With PET-MAD-S 1.6 (machine-learned potential), we obtain for Mg4Bi2O9 (P-3c1, #165) a lowest zone-centre optic mode frequency (negative when imaginary) of 73.84 cm^-1.

With DFT (LDA), we obtain for Sr4Bi2O (I4/mmm, #139) a lowest zone-centre optic mode frequency (negative when imaginary) of 45.67 cm^-1.